Simulation summary

At the binary-encounter-Bethe (BEB) theory on Hartree-Fock orbitals with an ωB97M-V threshold level, gaseous ZrCl2(NH2)2 (name: diamidodichlorozirconium) (remark: not checked against measurements; Hartree-Fock's electronic state may differ from DFT's) shows a total electron-impact ionization cross section at the peak of 15.0 Å² and an electron energy at the ionization cross section maximum of 74 eV.

At the transition-state theory on ωB97M-V//PBE0-D3(BJ) level, the gas-phase reaction BiH2(NEtMe) → BiH2(NHMe) + C2H4 (remark: not checked against measurements) shows a log10 of the HPL rate constant k∞ in s⁻¹ at 200 °C of -15.0, a log10 of the HPL rate constant k∞ in s⁻¹ at 300 °C of -10.1 and a log10 of the HPL rate constant k∞ in s⁻¹ at 400 °C of -6.6.

At the HSE06 level, interstitial Ir in alpha-quartz SiO2 (P3221) (in its lowest form at each charge) (remark: not checked against measurements) shows a charge-state +1 relaxation volume, Fermi level pinned to the valence band edge of 21.1 Å3 and a trace of the relaxation volume tensor for q = +1, E_F at the CBM of 38.0 Å3.

According to B2GP-PLYP-D3(BJ)//ωB97X-D3(BJ), the gas-phase reaction e + Co(CO)(NO)(N₂) → CO⁺ + Co(NO)(N₂) + 2e (remark: not checked against measurements) has a thermochemical threshold E_th(0 K) of 15.52 eV.

At the rev-vdW-DF2 level, the Mo_3 cluster on NH₂/H-terminated Si(100)-(2×1) (one NH₂ and one H per dimer, all NH₂ on the same side of the dimer row) (lowest-energy structure found, surface reactions included) (remark: the same calculation in r2SCAN+rVV10 missed its lab check; may include a change of the surface itself; an atom lies within the surface; includes the cost of raising sunken adatoms to the surface; it reacts with the surface, and a lower structure may well be missing) shows a binding energy per atom relative to isolated adatoms (positive = bound) of 0.86 eV.

At the r2SCAN level, InAs (F-43m) with 6.25% of the As atoms replaced by Ge (1.1×10²¹ cm⁻³) (periodic doping with neutral atoms, cell held at the pristine r2SCAN+rVV10 size and shape) (remark: not checked against measurements) shows a ⟨Δa/a⟩ expected on full cell relaxation of 0.030 %, a doping-induced linear strain coefficient β (ε = βN) of 0.27 Å3 and a calculated strain-induced band-gap shift (dopant lattice strain only) of -0.005 eV.

According to r2SCAN, a Ga atom (neighbours O at 1.82, 1.84 and 1.88 Å; nearest metal In at 3.09 Å; 1.93 Å from the defect) with the most spin in its sphere at an O vacancy (charge +1; the missing O was bonded to 2 In and 2 Ga; nearest metals Ga at 1.9 Å, In at 2.1 Å, Ga at 2.5 Å, In at 2.6 Å and Ga at 3.4 Å) in low-density non-crystalline InGaZnO₄ (mass density 5.53 g/cm³) (remark: a learned potential made the glass; this form is never the stable one in HSE06) has a site-projected s spin magnetisation (PAW sphere) of 0.077 electrons, a p-orbital spin population in the atom's PAW sphere of 0.094 electrons and a d-projected spin population within the atomic PAW sphere of 0.008 electrons.

According to scalar-relativistic r²SCAN, an isolated pair of neutral Sr atoms (lowest electronic state found, spin-unrestricted) has a difference between the numbers of majority- and minority-spin electrons at 1.8 Å of 2, a difference between the numbers of majority- and minority-spin electrons at 2 Å of 2, a difference between the numbers of majority- and minority-spin electrons at 2.2 Å of 2, a difference between the numbers of majority- and minority-spin electrons at 2.4 Å of 2, a difference between the numbers of majority- and minority-spin electrons at 2.6 Å of 2 and a difference between the numbers of majority- and minority-spin electrons at 2.8 Å of 2.

According to HSE06 on r²SCAN+rVV10 geometries, a freestanding (-111)-oriented monoclinic HfO₂ (P21/c) thin film with a thickness of 2 cation layers (pristine surface) (remark: this method missed its lab check; the k-mesh can miss a band edge) has a bulk-referenced ionization potential (average of the two surfaces) of 7.79 eV.

According to r²SCAN+rVV10//rev-vdW-DF2, SiH₄ on the (111) surface of iridium precovered with 7.8 fluorine atoms per nm² (surface cell area 1.03 nm²) (remark: the same calculation in rev-vdW-DF2 missed its lab check on clean surfaces; an adsorbed state may be short-lived; only a state on top of the layer, and a chemisorbed one may have been missed; it may split as it lands) has an adsorption energy ΔE_ads (exothermic negative) of -0.18 eV.

According to HSE06, a Cr-for-Ge substitution in cristobalite-like germanium diselenide (#122) (remark: less sure for a partly filled d or f shell; a charge may not be stable; the host's gap may be too narrow; this method missed its lab check) has a (+1/0) charge transition level above the VBM of 0.03 eV and a donor ionization energy (+1/0) of 2.45 eV.

At the r2SCAN level, a freestanding 1.05-nm-diameter nanowire oriented along the [100] direction of NiSi₂ (nickel disilicide) (#225) (modeled as a periodic Ni₁₂Si₂₄ cell of 36 atoms) shows a fraction of bulk bonds broken in the ideal cut (bond cutoff 2.8 Å) of 21 % and an undercoordinated atom fraction (as cut, before relaxation) of 64 %.

According to PBE0-D3(BJ), the gas-phase reaction ScCp2(nPr) → ScCp2 + nPr (remark: not checked against measurements) has a bond strength as the dissociation enthalpy at T = 298 K of 239.0 kJ/mol and an entropy change of the reaction at 298 K and 1 bar of 217 J/(mol K).

At the r²SCAN+rVV10 level, Sn-doped polar orthorhombic (Pca2_1) HfO₂ with Sn on 3.12% of the cation sites and uncompensated vacancies on 3.12% of the O sites (0 GPa, Hf₃₁SnO₆₂ quasirandom supercell, single configuration) (remark: not checked against measurements) shows a Hill bulk modulus, B_H of 214 GPa and a Hill-averaged shear modulus of 112 GPa.

According to rev-vdW-DF2, Mo(CH2CHCH2)Cp(CO) adsorbed on Mo(111) (remark: this method missed its lab check) has a ΔE_form (ref. Mo(s), CH₄(g), H₂O(g), H₂(g)) of 6.39 eV.

At the r2SCAN level, ordered Be-for-Ga substitution (1 per 8 Ga sites) in GaN (gallium nitride) (#186) (wurtzite-type, uncharged Ga₇BeN₈ cell in space group P3m1, [0001] tensile loading with all other stresses relaxed to zero) shows an elastic strain energy per atom under a tensile strain of 9.7% of 97.1 meV per atom, an elastic strain energy per atom under a tensile strain of 10% of 101.0 meV per atom and an elastic strain energy per atom under a tensile strain of 12.5% of 142.2 meV per atom.